Calculated properties

Calculations on SrPdCu2Ga4 (R-3m) with DFT (r2SCAN) yield a closest Cu–Ga contact distance of 2.49 angstrom, a closest Pd–Ga contact distance of 2.64 angstrom and a closest Sr–Ga contact distance of 3.22 angstrom.

With r2SCAN+U, we obtain for tetragonal KBa2CeF8 (No. 119) a closest Ce–F contact distance of 2.43 angstrom, a closest Ba–F contact distance of 2.66 angstrom and a closest K–F contact distance of 2.71 angstrom.

With r2SCAN+rVV10, we obtain for Rb5CuP2 (P63/mmc) a closest Cu–P contact distance of 2.21 angstrom, a closest Rb–P contact distance of 3.36 angstrom and a closest Rb–Cu contact distance of 3.38 angstrom.

Calculations on cubic Cu6SnO8 (No. 225) with r2SCAN+U yield a closest Cu–O contact distance of 1.92 angstrom and a closest Sn–O contact distance of 2.21 angstrom.

Calculations on rhombohedral Mn6SbO12 (No. 148) with r2SCAN+U yield a closest Mn–O contact distance of 1.89 angstrom and a closest Sb–O contact distance of 1.96 angstrom.

With DFT (r2SCAN), we obtain for orthorhombic VWP2 (No. 26) a closest V–P contact distance of 2.36 angstrom and a closest W–P contact distance of 2.41 angstrom.

With DFT (r2SCAN), we obtain for V7Ru6B8 (P6/m) a NN B–B separation of 1.78 angstrom, a closest Ru–B contact distance of 2.17 angstrom and a closest V–B contact distance of 2.22 angstrom.

With DFT (r2SCAN), we obtain for SrPdIn (P-62m) a closest Pd–In contact distance of 2.87 angstrom and a closest Sr–Pd contact distance of 3.18 angstrom.

Calculations on Cs3BaCa2I9 (P-3m1) with r2SCAN+rVV10 yield a closest Ca–I contact distance of 3.04 angstrom, a closest Ba–I contact distance of 3.32 angstrom and a closest Cs–I contact distance of 4.16 angstrom.

Calculations on CsHg2VBr8 (P-1) with r2SCAN+rVV10 yield a closest V–Br contact distance of 2.48 angstrom, a closest Hg–Br contact distance of 2.56 angstrom and a closest Cs–Br contact distance of 3.54 angstrom.

With DFT (r2SCAN), we obtain for SrZnCmRuO6 (Pc) a closest Ru–O contact distance of 1.94 angstrom, a closest Zn–O contact distance of 2.06 angstrom, a dNN(Cm–O) of 2.34 angstrom and a closest Sr–O contact distance of 2.45 angstrom.

Calculations on La3IrAu2 (C2/m) with DFT (r2SCAN) yield a closest La–Ir contact distance of 2.89 angstrom and a closest La–Au contact distance of 3.06 angstrom.

Calculations on orthorhombic UO2Br2 (No. 62) with DFT (r2SCAN) yield a closest U–O contact distance of 1.74 angstrom and a closest U–Br contact distance of 2.90 angstrom.

With DFT (r2SCAN), we obtain for monoclinic BaIn2ZrF8 (No. 10) a closest Zr–F contact distance of 2.00 angstrom, a closest In–F contact distance of 2.57 angstrom and a closest Ba–F contact distance of 2.63 angstrom.

With r2SCAN+U, we obtain for BaCoRhO6 (P1) a closest Co–O contact distance of 1.81 angstrom, a closest Rh–O contact distance of 1.91 angstrom and a closest Ba–O contact distance of 2.65 angstrom.

Calculations on triclinic MoSe4At (No. 2) with r2SCAN+rVV10 yield a NN Se–Se separation of 2.34 angstrom, a closest Mo–Se contact distance of 2.54 angstrom and a closest Se–At contact distance of 2.98 angstrom.

With DFT (r2SCAN), we obtain for tetragonal Sr2Pt3AgSi4 (No. 115) a closest Pt–Si contact distance of 2.46 angstrom, a closest Ag–Si contact distance of 2.55 angstrom and a closest Sr–Si contact distance of 3.27 angstrom.

Calculations on Ru9Al3B8 (P-62m) with DFT (r2SCAN) yield a NN B–B separation of 1.77 angstrom, a closest Ru–B contact distance of 2.19 angstrom and a closest Al–B contact distance of 2.41 angstrom.

Calculations on tetragonal SrCuGa2Al (No. 119) with DFT (r2SCAN) yield a closest Cu–Ga contact distance of 2.56 angstrom, a closest Ga–Al contact distance of 2.56 angstrom and a closest Sr–Ga contact distance of 3.28 angstrom.

With DFT (r2SCAN), we obtain for rhombohedral Y4MgAgZn2 (No. 166) a closest Y–Ag contact distance of 3.03 angstrom, a closest Y–Zn contact distance of 3.06 angstrom and a closest Y–Mg contact distance of 3.19 angstrom.

With DFT (r2SCAN), we obtain for orthorhombic ZrTi5Ni6 (No. 65) a closest Ti–Ni contact distance of 2.49 angstrom and a closest Zr–Ni contact distance of 2.77 angstrom.

Calculations on Ca6PuO8 (Fm-3m) with DFT (r2SCAN) yield a closest Pu–O contact distance of 2.21 angstrom and a closest Ca–O contact distance of 2.41 angstrom.

Calculations on KUSi2O7 (P4/mbm) with r2SCAN+U yield a closest Si–O contact distance of 1.61 angstrom, a closest U–O contact distance of 2.07 angstrom and a closest K–O contact distance of 3.00 angstrom.

Calculations on NiZrSnS3 (Cmcm) with r2SCAN+rVV10 yield a closest Ni–S contact distance of 2.26 angstrom, a closest Zr–S contact distance of 2.54 angstrom and a closest Ni–Sn contact distance of 2.74 angstrom.

Calculations on monoclinic Ni3Pt2Cu2 (No. 12) with DFT (r2SCAN) yield a NN Cu–Cu separation of 2.48 angstrom, a NN Ni–Ni separation of 2.51 angstrom, a closest Ni–Cu contact distance of 2.55 angstrom and a closest Ni–Pt contact distance of 2.55 angstrom.

Calculations on trigonal ZnSb2O6 (No. 162) with DFT (r2SCAN) yield a closest Sb–O contact distance of 1.99 angstrom and a closest Zn–O contact distance of 2.17 angstrom.

With DFT (r2SCAN), we obtain for monoclinic Ca2ZnIn3 (No. 8) a closest Zn–In contact distance of 2.72 angstrom, a NN In–In separation of 2.89 angstrom and a closest Ca–In contact distance of 3.27 angstrom.

With DFT (r2SCAN), we obtain for tetragonal MgNi4Sn6 (No. 121) a closest Ni–Sn contact distance of 2.52 angstrom and a closest Mg–Sn contact distance of 3.06 angstrom.

With DFT (r2SCAN), we obtain for Ta2Mn3Fe (R-3m) a closest Mn–Fe contact distance of 2.43 angstrom and a closest Ta–Mn contact distance of 2.85 angstrom.

Calculations on monoclinic Hf2Ti4Sn3N3 (No. 15) with DFT (r2SCAN) yield a closest Ti–N contact distance of 2.13 angstrom, a closest Hf–N contact distance of 2.19 angstrom and a closest Ti–Sn contact distance of 2.95 angstrom.

Calculations on La2Pd5Si (I4mm) with DFT (r2SCAN) yield a closest Pd–Si contact distance of 2.36 angstrom and a closest La–Pd contact distance of 3.07 angstrom.

With DFT (r2SCAN), we obtain for RuPd4Pt15 (P4/mmm) a NN Pt–Pt separation of 2.75 angstrom, a closest Ru–Pt contact distance of 2.75 angstrom and a closest Pd–Pt contact distance of 2.78 angstrom.